Computed values

[PET-MAD (a learned potential, unrelaxed)] selenium impurity replacing germanium at site 12, surrounded by 4 Ti and 2 Ge, inside the amorphous Ti0.50(Si,Ge)0.50 film contacting Si0.5Ge0.5 (wide sample 7): bulk-to-site segregation energy = -1.99 eV
[r2SCAN (VASP, relaxed)] Al substituting for Si in atomic layer 1 of the interface between amorphous Ti0.50Si0.50 and Si (site 3, coordinated by 2 Ti and 3 Si, sample 10): bulk-to-site segregation energy = -1.04 eV, electron injection barrier shift = 0.155 eV, volume increase due to the dopant = 3.71 Å³
[r2SCAN (VASP, relaxed)] As substituting for Si in plane 2 (site 1, 4 Si neighbors) at the a-Co0.50Si0.50/Si interface, sample 2: bulk-to-site segregation energy = -0.918 eV, electron injection barrier shift = -0.318 eV, volume increase due to the dopant = 1.99 Å³
[r2SCAN (VASP, relaxed, spin orbit: False)] In for Si in plane 4 (site 1, with 4 Si as neighbours) at a contact of amorphous Mo0.33Si0.67 on Si, sample 4: bulk-to-site segregation energy = -0.244 eV, electron injection barrier shift = 0.367 eV, volume increase due to the dopant = 4.26 Å³
[r2SCAN (VASP, relaxed)] S-doped a-Ti0.50(Si,Ge)0.50/Si0.5Ge0.5 contact (sample 15, dopant on Ge site 4 in plane 1, next to 1 Ti, 1 Ge and 2 Si): bulk-to-site segregation energy = -2.29 eV, electron injection barrier shift = -0.534 eV, volume increase due to the dopant = -5.41 Å³
[r2SCAN (VASP, relaxed)] P dopant occupying void site 3, surrounded by 4 Ti and 4 Si atoms, in the film of amorphous-Ti0.50Si0.50-on-Si contact sample 17: bulk-to-site segregation energy = -0.717 eV, electron injection barrier shift = 0.0114 eV, volume increase due to the dopant = 11.6 Å³
[HSE06 + SOC] Se for Si in the film (site 2, with 5 Ti and 2 Si as neighbours) at a contact of amorphous Ti0.50Si0.50 on Si, wide sample 4: bulk-to-site segregation energy = -1.68 eV, electron injection barrier shift = 0.0035 eV
[HSE06 + SOC] Al for Si in plane 1 (site 2, with 1 Ti, 2 Ge and 2 Si as neighbours) at a contact of amorphous Ti0.50(Si,Ge)0.50 on Si0.5Ge0.5, sample 9: bulk-to-site segregation energy = -1.04 eV, electron injection barrier shift = 0.202 eV
[r2SCAN (VASP, relaxed, spin orbit: False)] In dopant occupying void site 1, surrounded by 1 Ti and 8 Si atoms, in the film of amorphous-Ti0.50Si0.50-on-Si contact sample 25: bulk-to-site segregation energy = -1.15 eV, electron injection barrier shift = 0.153 eV, volume increase due to the dopant = 8.88 Å³
[PET-MAD (a learned potential, unrelaxed)] indium incorporated interstitially in an amorphous Ti0.50(Si,Ge)0.50 film contacting Si0.5Ge0.5 (site 1 of sample 11, with 1 titanium, 4 germanium and 2 silicon neighbors): bulk-to-site segregation energy = -0.268 eV
[PET-MAD (a learned potential, unrelaxed)] Sb substituting for Si in atomic layer 1 of the interface between amorphous Ti0.50Si0.50 and Si (site 2, coordinated by 2 Ti and 2 Si, sample 10): bulk-to-site segregation energy = -1.12 eV
[PET-MAD (a learned potential, unrelaxed)] Sn-doped a-Ti0.50(Si,Ge)0.50/Si0.5Ge0.5 contact (wide sample 2, dopant on Si site 1 in plane 2, coordination: 3 Ge + 1 Si): bulk-to-site segregation energy = 0.139 eV
[PET-MAD (a learned potential, unrelaxed)] Ga substituting for Si in plane 3 (site 2, 4 Si neighbors) at the a-Ti0.50Si0.50/Si interface, sample 1: bulk-to-site segregation energy = -0.00981 eV
[r2SCAN (VASP, relaxed, force limit: 0.01, spin orbit: False)] wide sample 6 of the a-Ti0.50(Si,Ge)0.50/Si0.5Ge0.5 interface with the Ge atom at film site 20 replaced by Sb (coordination shell of 7 Ti, 1 Ge and 1 Si): bulk-to-site segregation energy = -0.555 eV, electron injection barrier shift = -0.00385 eV, volume increase due to the dopant = 5.90 Å³
[r2SCAN (VASP, relaxed, spin orbit: False)] In_Si at the a-Ni0.50(Si,Ge)0.50/Si0.5Ge0.5 contact (sample 3, plane 2, site 1, neighbours: 2 Ge, 2 Si): bulk-to-site segregation energy = -0.417 eV, electron injection barrier shift = 0.0797 eV, volume increase due to the dopant = 7.66 Å³
[PET-MAD (a learned potential, unrelaxed)] B_Si at the a-Ti0.33(Si,Ge)0.67/Si0.5Ge0.5 contact (sample 4, plane 5, site 1, neighbours: 1 Ge, 3 Si): bulk-to-site segregation energy = -0.063 eV